Calculated properties

Compound	System	Functional	Remark	Length of the breaking C-H bond in the transition state [angstrom]	Magnitude of the TS imaginary frequency with the slab atoms held fixed [cm^-1]	net charge on the adsorbate at the saddle point (Bader partitioning) [e]	ZPE difference between transition state and initial state [eV]
the reaction CH2CNC* → CHCNC* + H* on Ru(10-15)	-	rev-vdW-DF2	-	1.54	836	-0.99	-0.16
the reaction CH3CO* → CH2CO* + H* on Ir(111) precovered with 7.8 CO per nm²	1.03 nm² cell	rev-vdW-DF2	the layer rearranges into a higher form than its reference, and a lower one may exist	1.59	730	-0.33	-0.13